Computed values

| crystal | space group | method | result |
|---|---|---|---|
| Y₂InSn₃ | Cmmm, No. 65 | DFT (r2SCAN) | unscreened plasma energy of free electrons 5.20 eV; least unscreened plasma energy over polarisations 4.88 eV; lowest plasmon 13.54 eV; plasmonic quality −ε1/ε2 at 633 nm 0.27; sunlight absorbed by an opaque piece 35 %; daylight through a 10 nm film 23 % |
| A15 Mo₃Ga | Pm-3n, No. 223 | DFT (r2SCAN) | unscreened plasma energy of free electrons 4.34 eV; lowest plasmon 22.10 eV; sunlight absorbed by an opaque piece 38 %; daylight through a 10 nm film 13 %; mean interband ε2 from 800 to 2500 nm 51 |